DFT results

Q: What does PET-OMat-S (machine-learned potential) give for BaMn2SbAs in I4mm, tetragonal (remark: not the ground state; without LO-TO splitting)?
A: The highest phonon wavenumber at q = 0 (without LO–TO splitting) is 270 1/cm.